r2SCAN meta-GGA predicts that SiGeC2 [Ama2] (remark: doubtful: the cell and its end members may not have kept one structure) has an energy of mixing ΔE_mix (reference states: SiC and GeC, both in space group Ama2) of 54.17 meV/atom.